Simulation summary

## bare W(110) versus amorphous Si3N4 with 4.3 NH2 and 4.3 NH per nm², initial uptake of Mo(CO)6 after the inhibitor aniline (100 Pa; a full layer wherever it stays), precursor at 10 Pa
transition-state theory on rev-vdW-DF2//r2SCAN+rVV10 (no better than guessing on published processes) results
remark: this method missed its lab check on sticking probabilities; first steps on ideal surfaces, not a film's selectivity; one patch of a glass that a learned potential made; the slab has a lower form; this approach missed its lab check on selectivity; uptake on W(110) may be too high
log10 of the relative uptake rate on W(110) versus Si₃N₄ at 150 °C: 13.2
log10 of the relative uptake rate on W(110) versus Si₃N₄ at 250 °C: 11.5
log10 of the relative uptake rate on W(110) versus Si₃N₄ at 350 °C: 10.3